| formula | space group | method | remark | result |
|---|---|---|---|---|
| Ga$_{8}$Ti$_{7}$RuO$_{28}$ | P1 | HSE06 | - | theoretical band gap in the presence of spin-orbit coupling 2.87 eV; density 4.32 g/cm³; decomposition energy ΔE$_{d}$ (compound minus competing phases) 114 meV atom⁻¹ |
| KNaSb(AsF6)F4 | P1 | r2SCAN+rVV10 | - | magnetic moment 0.00 Bohr magnetons per atom |
| Li$_{5}$Mn$_{11}$O$_{24}$ | C2/m | r2SCAN+U | the magnetic order is undecided | maximum magnetic moment on an individual atom 3.28 μ_B; magnetization 0.73 T; energy of the lowest non-ferromagnetic order relative to the ferromagnetic state -2 meV per magnetic atom |
| NaHf$_{4}$Cu$_{2}$Si$_{4}$As$_{2}$Se$_{2}$Cl | I4/mmm | r2SCAN+rVV10 | - | modulus of rigidity 45 GPa; E-modulus 113 GPa |
| Ni$_{2}$SnTe$_{2}$Se | P2$_{1}$ | r²SCAN | - | K$_{0}$ 87 GPa |
| Sr$_{3}$Pr$_{4}$O$_{9}$ | P-3m1 | r2SCANh | 4f levels left out | theoretical direct band gap 5.16 eV |
| Ti$_{7}$V$_{2}$Os$_{8}$Si$_{2}$ | I4/mmm | r²SCAN | - | magnetic moment 0.00 Bohr magnetons per atom |
| body-centered cubic niobium metal | - | r²SCAN | - | formation enthalpy 0.00 eV atom⁻¹ |